Computed values

Sn4SSeTe2 (R3m), +2.4% biaxial strain in the (11-20) plane / r²SCAN / avg. in-plane stress (+ = tension) 1.267 GPa
GaB2P3 (P3m1), -1.6% biaxial strain parallel to (0001) / WC (remark: doubtful: the k-mesh, or the interpolation on it, may be too coarse) / avg. in-plane stress (+ = tension) -3.541 GPa